According to HSE06 on r2SCAN geometries, a Ga atom (bonded to 4 O; 3.13 Å from the defect) at interstitial H (charge +1; as a hydroxyl; nearest metals Ga at 2.4 Å, In at 2.6 Å, In at 2.8 Å, Zn at 2.9 Å and Ga at 3.1 Å) in amorphous InGaZnO4 (cooled at 270 K/ps) (remark: such values missed their lab check; a learned potential made the glass) has a ⁷¹Ga quadrupole coupling constant (C_Q) of 30.1 MHz.
At the a collision-limit estimate on r2SCAN-D4//PBE0-D3(BJ) level, the gas-phase reaction Cd(NEtMe)2 → Cd(NEtMe) + NEtMe (remark: not checked against measurements) shows a log10 of an upper bound on the high-pressure rate constant in s⁻¹ at 200 °C of -0.5, a log10 of an upper bound on the high-pressure rate constant in s⁻¹ at 300 °C of 3.2 and a log10 of an upper bound on the high-pressure rate constant in s⁻¹ at 400 °C of 5.8.
According to PBEsol ΔSCF on r2SCAN geometries, an O atom (bonded to 3 Hf at 2.00 to 2.08 Å; 3.1 Å from the defect's centre; 4.4 Å into the monoclinic HfO2(010) from the electrode's outer plane) at interstitial O (1.7 Å into the monoclinic HfO2(010) from the electrode's outer plane) in a stack of (010)-oriented monoclinic HfO2 between two (001)-oriented TiN electrodes with O added at an areal density of 3.7 nm⁻² (remark: atoms' shifts narrowly missed their lab check; one small model of the interface; includes a wider rearrangement of the stack; the shift's zero is unsure by a few tenths of an eV) has an O 1s binding energy minus its mean over atoms 3 to 5.5 Å from the metal in monoclinic HfO2(010) without the defect of -0.11 eV, an O 1s ΔBE, initial-state part (ref. mean line 3–5.5 Å from the metal in defect-free m-HfO2(010)) of -0.15 eV and a final-state (screening) component of the O 1s binding-energy shift with respect to the mean peak position 3–5.5 Å from the metal in monoclinic HfO2(010) without the defect of 0.04 eV.
According to ωB97M-V/SMD//B3LYP-D4, the third transition state in the aqueous cleavage of the Si-O bond of Si(OH)3-OSiH3 (a cluster model of SiO2) by water (3 further explicit waters, in pure water, associative path; at this point: H transfer) has a Wiberg bond order between the central Si and the leaving O of 0.42, a net atomic charge of the silicon centre from intrinsic atomic orbitals of 1.87 e and an intrinsic atomic orbital (IAO) charge of the departing oxygen of -0.91 e.
According to DFT (r2SCAN), interstitial O2 in a-In2O3 (remark: a learned potential made the glass; not checked against measurements, and a related check on crystals missed) has a standard deviation of the (0/-2) charge transition level across sites adjacent to voids of 0.27 eV, a standard deviation of the (0/-1) charge transition level across sites adjacent to voids of 0.48 eV and a standard deviation of the (-1/-2) charge transition level across sites adjacent to voids of 0.19 eV.
At the ωB97X-D3(BJ) level, gaseous MoO2(OH) (name: hydroxodioxomolybdenum) shows a ZPE correction of 0.521 eV, an ω_min (harmonic) of 126 cm-1 and a harmonic wavenumber of the highest-frequency mode of 3922 cm-1.
According to r2SCAN ΔSCF on HSE06 geometries, an In atom (bonded to 5 O at 2.00 to 2.34 Å; 2.7 Å into the amorphous In3GaZn2O8 from the interface) in a stack of bilayer of a-Al2O3 on top of a-In3GaZn2O8 (remark: atoms' shifts narrowly missed their lab check; one small model of the interface) has an In 3d binding energy shift relative to the average inside the amorphous In3GaZn2O8 of -0.04 eV.
According to HSE06+rVV10 on r2SCAN+rVV10 geometries, single In atom on freestanding pristine monolayer 1T-TiS2 (remark: not checked against measurements; assumes that the spin changes freely) has an E_b for penetration through the sheet, from the landing site of 4.13 eV.